Calculated properties

According to PBEsol0, a Pb-for-Mn substitution in Sr2Mn2O5 in Pbam (1 in 8) (remark: not the ground state) has a calculated largest gap near EF of 1.904 eV, a calculated energy separation between the highest filled and lowest empty states of 1.904 eV, a M_tot per cell of 27 μB and a maximum spin magnetic moment on a single atom of 3.370 μB.

According to HSEsol, a (11-20) slab of FrNbF6 in R-3 (4.1 Å film) has a calculated band gap of 7.6 eV.

At the DFT-HSE06 level, a (11-20) slab of Mg2Cd3S3Te2 in R3m (8.5 Å film) shows an ionization potential of 6.0 eV.

At the DFT (LDA) level, the (100) surface of LaPt2B2C in I4/mmm (9.6 Å film) shows an electronic DOS in a window of about ±0.2 eV centered on the Fermi energy of 0.402 states/eV per atom.

At the TM level, a neutral Ti-on-Nb antisite (site 2 of 3) in Nb2TiC3 in C2/m (36-atom cell) shows an electronic DOS in a window of about ±0.4 eV centered on the Fermi energy of 0.332 states/eV per atom.

According to DFT-HSE06, a neutral vacancy on the Cu sublattice in Pt2CuIn in I4/mmm (32-atom cell) has an electronic DOS in a window of about ±0.4 eV centered on the Fermi energy of 0.251 states/eV per atom.

At the DFT-PBEsol level, a (110) slab of Ta5Mn4Fe in P4/mmm (6.4 Å film) shows a WF of 4.7 eV.

At the DFT-HSE06 level, a Se-for-Te substitution in Au3NbTe4 in P-43m (1 in 16) (remark: doubtful: it includes the strain energy of another functional's geometry) shows a ΔE_sub of -0.2 eV.

At the DFT-PBEsol level, the (100) surface of YbCr2Si2 in I4/mmm (3.7 Å film) shows a magnetic moment of 0.0 Bohr magnetons per atom.

At the PET-OMat-S (machine-learned potential) level, Sc2Zr3Ni2 in C2/m shows a GH of 26.52 GPa, a Young's modulus E in the Hill approximation of 72.13 GPa, a VRH Poisson's ratio of 0.360, a longitudinal acoustic velocity (polycrystalline average) of 4.584 km s⁻¹, a transverse acoustic velocity vT in polycrystalline form of 2.145 km s⁻¹ and a θD from elastic constants of 265.8 K.

At the DFT-HSE06 level, a (001) slab of Sr2P in Fd-3m (6.2 Å film) (remark: doubtful: it includes the strain energy of another functional's geometry) shows a surface energy of 0.4 J m⁻².

According to PET-MAD-S 1.6 (machine-learned potential), Zr3Sn in Pm-3m has a C11 of 90.14 GPa, a C12 of 94.16 GPa and a C44 of 50.89 GPa.